compound  symmetry  functional  E_f [eV/atom]
Re2ScBa4O12  No. 166  r2SCAN meta-GGA  -2.8
FeMnTiGe  No. 216  r2SCAN meta-GGA  -0.3
TlFr5Br6  No. 12  r2SCAN+rVV10  -1.8
RuNiNb6  No. 200  r2SCAN meta-GGA  -0.1
Fe8Ge  No. 139  r2SCAN meta-GGA  0.0
ScNi2Si2  I4/mmm  r2SCAN meta-GGA  -0.8
CuY2Sb4  No. 115  r2SCAN+rVV10  -0.8
GaCdLi3  No. 11  r2SCAN meta-GGA  -0.3